Compound; Case; Theory; Calculated direct gap Eg,dir [eV]
Pb₂SSe; freestanding sheet, +2% in-plane biaxial strain; hybrid DFT (HSE06); 1.948